Calculated properties

formula  space group  case  theory  remark  result
InSiTe₃  No. 162  O_Te defect  r2SCAN+rVV10 with HSE06 band edges  -  transition level above valence band (+2/0) 0.12 eV; transition level below conduction band (+2/0) 0.84 eV
Zn₇P₁₀  No. 43  Ge_P defect, site 16b, x/a = 0.05, y/b = 0.37, z/c = 0.6  HSE06  -  transition level above valence band (+1/0) 0.52 eV; transition level below conduction band (+1/0) 1.60 eV; transition level above valence band (0/-1) 0.52 eV; transition level below conduction band (0/-1) 1.59 eV
rhombohedral Sb₂Te₃  -  As_Te defect, 6c lattice site at (0, 0, 0.21) in reduced coordinates  r2SCAN+rVV10 with HSE06 band edges  -  transition level above valence band (0/-1) 0.00 eV; transition level below conduction band (0/-1) 0.43 eV
Nb₃Sb₂Te₅  No. 217  V_Te defect, 8c lattice site at (0.34, 0.34, 0.34) in reduced coordinates  r2SCAN with HSE06 band edges  -  transition level above valence band (-1/-2) 1.02 eV; transition level below conduction band (-1/-2) 0.23 eV; transition level above valence band (-2/-3) 1.23 eV; transition level below conduction band (-2/-3) 0.02 eV
ferroelectric LiTaO₃  No. 161  Oᵢ defect  HSE06  -  transition level above valence band (+4/+3) 0.44 eV; transition level below conduction band (+4/+3) 4.96 eV; transition level above valence band (+3/+2) 0.54 eV; transition level below conduction band (+3/+2) 4.87 eV; transition level above valence band (+2/+1) 1.53 eV; transition level below conduction band (+2/+1) 3.88 eV
aragonite CaCO₃  -  Oᵢ defect  HSE06  -  transition level above valence band (+1/0) 0.63 eV; transition level below conduction band (+1/0) 5.58 eV; transition level above valence band (0/-2) 3.22 eV; transition level below conduction band (0/-2) 3.00 eV
Ba₂NH  No. 166  K_Ba defect  HSE06  -  transition level above valence band (+3/+2) 0.47 eV; transition level below conduction band (+3/+2) 1.51 eV; transition level above valence band (+2/-1) 1.11 eV; transition level below conduction band (+2/-1) 0.87 eV
polar orthorhombic HfO₂  No. 29  Hᵢ–Sr_Hf center  HSE06  the host may rearrange around Sr_Hf–H_i(+2); the host may rearrange around Sr_Hf–H_i(+1)  transition level above valence band (+2/+1) 0.57 eV; transition level below conduction band (+2/+1) 5.51 eV